First-principles data

DFT-r2SCAN predicts that Hg1 Mg2 in #166 has a volumetric mass density of 6.22 g/cm^3, an E_hull (compound itself excluded from the hull) of 123 meV per atom, a cohesive energy E_c of 1.40 eV/atom and a D(E_F) of 0.33 per eV per atom. DFT-PBEsol gives Hf2 O1 in #164 a volumetric mass density of 13.73 g/cm^3, an E_hull (compound itself excluded from the hull) of 66 meV per atom and a D(E_F) of 0.25 per eV per atom. DFT-r2SCAN gives Au1 Cs2 O4 P1 in #9 a volumetric mass density of 5.01 g/cm^3 and a cohesive energy E_c of 4.37 eV/atom. DFT-r2SCAN predicts that Y3InRh4O12 in Pm has a volumetric mass density of 7.23 g/cm^3, an E_hull (compound itself excluded from the hull) of 16 meV per atom and a cohesive energy E_c of 5.67 eV/atom. r2SCAN+rVV10 predicts that Ge7 Mg1 Sn6 Te14 in #146 has a volumetric mass density of 6.21 g/cm^3, an E_hull (compound itself excluded from the hull) of 37 meV per atom and a cohesive energy E_c of 3.27 eV/atom. rev-vdW-DF2 gives As1 Sn2 Te1 in #166 a volumetric mass density of 6.57 g/cm^3, an E_hull (compound itself excluded from the hull) of 34 meV per atom and a D(E_F) of 0.62 per eV per atom. rev-vdW-DF2 gives NbS2 in P63mc a volumetric mass density of 4.49 g/cm^3, an E_hull (compound itself excluded from the hull) of 42 meV per atom and a D(E_F) of 0.61 per eV per atom. Measurements on NbS2 (phase not stated) find a density of 4.4 g/cm³. DFT-r2SCAN gives Re1 Si1 Tc2 in #123 a volumetric mass density of 12.55 g/cm^3, a cohesive energy E_c of 6.44 eV/atom and a D(E_F) of 0.627 per eV per atom. DFT-r2SCAN predicts that Al1 Ga2 O12 V3 in #2 has a volumetric mass density of 4.92 g/cm^3, an E_hull (compound itself excluded from the hull) of 45 meV per atom and a cohesive energy E_c of 5.65 eV/atom. DFT-r2SCAN gives As1 Fe1 Pd1 in #11 a volumetric mass density of 8.97 g/cm^3, an E_hull (compound itself excluded from the hull) of 51 meV per atom, a cohesive energy E_c of 4.07 eV/atom and a D(E_F) of 0.44 per eV per atom. DFT-r2SCAN predicts that CaNi3O5 in P21/m has a volumetric mass density of 5.56 g/cm^3, an E_hull (compound itself excluded from the hull) of 25 meV per atom, a cohesive energy E_c of 4.94 eV/atom and a D(E_F) of 0.12 per eV per atom. r2SCAN+rVV10 predicts that Ge1 Sn1 Te2 in #160 has a volumetric mass density of 6.27 g/cm^3, an E_hull (compound itself excluded from the hull) of 24 meV per atom and a cohesive energy E_c of 3.29 eV/atom. r2SCAN+rVV10 predicts that Be5 S1 Se4 in #115 has a volumetric mass density of 3.96 g/cm^3, an E_hull (compound itself excluded from the hull) of 8 meV per atom and a cohesive energy E_c of 4.33 eV/atom. r2SCAN+U predicts that ScCrTeO6 in P-31c has a volumetric mass density of 5.28 g/cm^3 and an E_hull (compound itself excluded from the hull) of 21 meV per atom. DFT-r2SCAN predicts that Ag1 Sc2 Tc1 in #225 has a volumetric mass density of 6.83 g/cm^3, an E_hull (compound itself excluded from the hull) of 71 meV per atom, a cohesive energy E_c of 4.53 eV/atom and a D(E_F) of 0.46 per eV per atom. DFT-r2SCAN predicts that Bi1 Ca1 Sb2 Te1 Zn3 in #164 has a volumetric mass density of 5.90 g/cm^3, an E_hull (compound itself excluded from the hull) of 60 meV per atom and a cohesive energy E_c of 2.47 eV/atom. DFT-r2SCAN gives C4 Mg1 Sc2 in #10 a volumetric mass density of 3.16 g/cm^3, a cohesive energy E_c of 5.96 eV/atom and a D(E_F) of 0.093 per eV per atom. rev-vdW-DF2 predicts that In2 Mo1 Se10 Ta4 in #164 has a volumetric mass density of 7.96 g/cm^3, an E_hull (compound itself excluded from the hull) of 67 meV per atom and a D(E_F) of 0.75 per eV per atom. DFT-r2SCAN predicts that ScGaO3 in P63cm has a volumetric mass density of 4.97 g/cm^3, an E_hull (compound itself excluded from the hull) of -1 meV per atom and a cohesive energy E_c of 6.05 eV/atom. r2SCAN+rVV10 predicts that KIrTe2 in R-3m has a volumetric mass density of 7.30 g/cm^3 and an E_hull (compound itself excluded from the hull) of 43 meV per atom. r2SCAN+rVV10 predicts that In1 Rb1 Se2 in #140 has a volumetric mass density of 4.99 g/cm^3 and a cohesive energy E_c of 3.34 eV/atom. DFT-r2SCAN gives MnFe6Co2 in C2/m a volumetric mass density of 7.99 g/cm^3, an E_hull (compound itself excluded from the hull) of 82 meV per atom, a cohesive energy E_c of 4.56 eV/atom and a D(E_F) of 0.64 per eV per atom. DFT-r2SCAN gives Hf4 Mo1 O1 Sc1 Tc2 in #123 a volumetric mass density of 11.66 g/cm^3, an E_hull (compound itself excluded from the hull) of 74 meV per atom, a cohesive energy E_c of 6.52 eV/atom and a D(E_F) of 0.74 per eV per atom. DFT-r2SCAN gives CsBaSb in Pnma a volumetric mass density of 4.46 g/cm^3, an E_hull (compound itself excluded from the hull) of -52 meV per atom and a cohesive energy E_c of 2.77 eV/atom. DFT-r2SCAN gives C3 Mo1 Ti3 in #63 a volumetric mass density of 5.81 g/cm^3, an E_hull (compound itself excluded from the hull) of 81 meV per atom, a cohesive energy E_c of 6.83 eV/atom and a D(E_F) of 0.28 per eV per atom. DFT-r2SCAN predicts that Ni3 Sb1 in #139 has a volumetric mass density of 9.82 g/cm^3, a cohesive energy E_c of 4.23 eV/atom and a D(E_F) of 0.36 per eV per atom. OFR2 predicts that Fe2 Ni1 Si1 in #225 has a volumetric mass density of 7.83 g/cm^3 and a D(E_F) of 0.69 per eV per atom. r2SCAN+rVV10 predicts that Bi1 Br1 Sr2 in #166 has a volumetric mass density of 5.21 g/cm^3, an E_hull (compound itself excluded from the hull) of 72 meV per atom and a cohesive energy E_c of 3.57 eV/atom. DFT-r2SCAN gives Sc3Ru3GeSi2 in P-62m a volumetric mass density of 6.65 g/cm^3, an E_hull (compound itself excluded from the hull) of 97 meV per atom, a cohesive energy E_c of 5.77 eV/atom and a D(E_F) of 0.30 per eV per atom. DFT-r2SCAN predicts that B1 Gd1 O5 Si1 in #14 has a volumetric mass density of 5.31 g/cm^3, an E_hull (compound itself excluded from the hull) of -2 meV per atom and a cohesive energy E_c of 6.84 eV/atom. r2SCAN+D4 predicts that AgSiTe3 in P-31m has a volumetric mass density of 6.28 g/cm^3 and a D(E_F) of 0.593 per eV per atom. DFT-r2SCAN predicts that B2 Be3 Fe1 in #44 has a volumetric mass density of 4.23 g/cm^3.